r2SCAN+D3(BJ) run on Pt3TeS2Se3 (Cm), -3% uniaxial strain along [010] finished: longest distance from S to its first shell of neighbours = 2.433 Å, mean transverse strain = 1.953 %
r2SCAN+D3(BJ) run on monoclinic PtSnS2TeSe (C2/m), -2.4% axial strain in the [010] direction finished: longest distance from S to its first shell of neighbours = 2.600 Å, mean transverse strain = 1.055 %
r2SCAN meta-GGA run on Bi2O2S (Pnnm), at 16 GPa finished: longest distance from S to its first shell of neighbours = 3.700 Å, change in volume = -13.68 %
rVV10 run on monoclinic Mo2WS4Te2 (Cm), +2% axial strain in the [010] direction finished: longest distance from S to its first shell of neighbours = 2.470 Å, mean transverse strain = -0.511 %
r2SCAN+D3(BJ) run on orthorhombic Au3SF2 (Immm), +2.4% axial strain in the [100] direction finished: longest distance from S to its first shell of neighbours = 2.452 Å, mean transverse strain = -0.972 %
HSE06 hybrid DFT run on monoclinic Cu2ThK2S4 (C2/m), 6 GPa finished: longest distance from S to its first shell of neighbours = 2.377 Å, change in volume = -10.84 %
HSE06 hybrid DFT run on chalcopyrite copper gallium sulfide (remark: doubtful: two programs disagree under PBEsol) finished: longest distance from S to its first shell of neighbours = 2.325 Å
r2SCAN meta-GGA run on Ag2In2Se3S (Pm), +2% uniaxial strain along [010] finished: longest distance from S to its first shell of neighbours = 2.508 Å, mean transverse strain = -0.819 %
r2SCAN meta-GGA run on triclinic CsSiS3 (P-1), -0.75% axial strain in the [100] direction finished: longest distance from S to its first shell of neighbours = 2.385 Å, mean transverse strain = 0.275 %
rVV10 run on monoclinic nickel gallium sulfide (NiGa2S4) (C2/m), -1.5% axial strain in the [010] direction finished: longest distance from S to its first shell of neighbours = 2.420 Å, mean transverse strain = 0.348 %
r2SCAN+D3(BJ) run on monoclinic Sn2HfS4Se2 (Cm), (001) biaxial strain, ε = -2.4% finished: longest distance from S to its first shell of neighbours = 2.641 Å, strain normal to the (001) plane = 1.504 %
HSE06 hybrid DFT run on monoclinic Pb4Se2STe (Cm), -1% axial strain in the [001] direction finished: longest distance from S to its first shell of neighbours = 3.063 Å
r2SCAN meta-GGA run on Hg3ZnS2Te2 (Pmm2), -1.2% biaxial strain in the (001) plane finished: longest distance from S to its first shell of neighbours = 2.590 Å, strain normal to the (001) plane = 1.692 %
DFT (PBEsol) run on orthorhombic tin monosulfide (SnS) (Pnma), +1.2% axial strain in the [001] direction finished: longest distance from S to its first shell of neighbours = 2.666 Å, mean transverse strain = -0.352 %
r2SCAN meta-GGA run on triclinic Ga2ZnSeSTe2 (P1), (100) biaxial strain, ε = -2% finished: longest distance from S to its first shell of neighbours = 2.356 Å, strain normal to the (100) plane = 1.607 %
r2SCAN+D3(BJ) run on monoclinic MoW2S6 (Cm), (001) biaxial strain, ε = +2.4% finished: longest distance from S to its first shell of neighbours = 2.420 Å, strain normal to the (001) plane = -0.703 %
r2SCAN meta-GGA run on InS (Pnnm), -2.4% biaxial strain in the (100) plane finished: longest distance from S to its first shell of neighbours = 2.537 Å, strain normal to the (100) plane = 4.946 %
HSE06 hybrid DFT run on Cd4HgS4Te (Imm2), -2% biaxial strain in the (001) plane finished: longest distance from S to its first shell of neighbours = 2.568 Å, strain normal to the (001) plane = 2.841 %
r2SCAN meta-GGA run on monoclinic ZnCu2GeTe3S (Cm), +2.4% axial strain in the [010] direction finished: longest distance from S to its first shell of neighbours = 2.393 Å, mean transverse strain = -0.684 %
HSE06+D3 run on monoclinic AuPS2 (Cm), +1.6% axial strain in the [001] direction finished: longest distance from S to its first shell of neighbours = 2.103 Å, mean transverse strain = -0.462 %
r2SCAN meta-GGA run on orthorhombic Sn2S3Se (Ima2), (001) biaxial strain, ε = -3% finished: longest distance from S to its first shell of neighbours = 2.597 Å, strain normal to the (001) plane = 1.742 %
DFT (PBEsol) run on monoclinic Ge4S2SeTe (Cm), 0.5 GPa finished: longest distance from S to its first shell of neighbours = 2.567 Å, change in volume = -1.069 %
r2SCAN meta-GGA run on orthorhombic Sc2S2Te (Immm), (100) biaxial strain, ε = +4.5% finished: longest distance from S to its first shell of neighbours = 2.696 Å, strain normal to the (100) plane = -2.102 %
HSE06+D3 run on orthorhombic sulfur (S) (C2221), (001) biaxial strain, ε = +0.75% finished: longest distance from S to its first shell of neighbours = 2.005 Å, strain normal to the (001) plane = -0.256 %
r2SCAN+D3(BJ) run on monoclinic Sn2HfS5Se (Cm), -3% axial strain in the [001] direction finished: longest distance from S to its first shell of neighbours = 2.616 Å, mean transverse strain = 0.888 %
r2SCAN meta-GGA run on monoclinic V2MgS6 (C2/m), (001) biaxial strain, ε = -1.5% finished: longest distance from S to its first shell of neighbours = 2.739 Å, strain normal to the (001) plane = 1.265 %
r2SCAN meta-GGA run on monoclinic SnPbSSe (P2/m), (010) biaxial strain, ε = +1.6% finished: longest distance from S to its first shell of neighbours = 3.081 Å, strain normal to the (010) plane = -1.173 %
r2SCAN+D3(BJ) run on monoclinic ZrHfS2Te2 (Cm), (100) biaxial strain, ε = +2% finished: longest distance from S to its first shell of neighbours = 2.576 Å, strain normal to the (100) plane = -1.003 %
r2SCAN+D3(BJ) run on monoclinic Zr2HfS2Se2Te2 (Cm), (001) biaxial strain, ε = +1.2% finished: longest distance from S to its first shell of neighbours = 2.592 Å, strain normal to the (001) plane = -0.535 %
r2SCAN meta-GGA run on Zn5S2Se3 (Imm2), -1.2% uniaxial strain along [010] finished: longest distance from S to its first shell of neighbours = 2.356 Å, mean transverse strain = 0.348 %
HSE06 hybrid DFT run on orthorhombic Zn7S3Te4 (Imm2) finished: longest distance from S to its first shell of neighbours = 2.461 Å
DFT (PBEsol) run on monoclinic BiTeS (C2/m), +3.6% axial strain in the [010] direction (remark: doubtful) finished: longest distance from S to its first shell of neighbours = 2.993 Å